First-principles data

orthorhombic Co1 Fe3 P2 Zr1 [Pmn2₁, No. 31] by DFT (r2SCAN) -> ρ 7.13 g cm⁻³, crystal binding energy relative to isolated atoms 5.11 eV/atom, DOS(E_F) 0.51 per eV per atom
NaBiV2O6 [P4mm] by r²SCAN+rVV10 -> ρ 5.73 g cm⁻³, energy relative to competing phases 44 meV per atom, crystal binding energy relative to isolated atoms 5.35 eV/atom
orthorhombic F12 Mn4 Rb3 [Pmmm, No. 47] by DFT (r2SCAN) -> ρ 4.12 g cm⁻³, energy relative to competing phases 10 meV per atom, crystal binding energy relative to isolated atoms 4.33 eV/atom, DOS(E_F) 0.14 per eV per atom
monoclinic Bi₂O₃ by DFT (r2SCAN) -> ρ 9.27 g cm⁻³, energy relative to competing phases -51 meV per atom, crystal binding energy relative to isolated atoms 3.90 eV/atom [experimental value: density 9.371 g/cm³ (α (bismite), 298 K, X-ray density), cohesive energy 1735.6 kJ/mol (298.15 K, enthalpy of atomisation at 298 K)]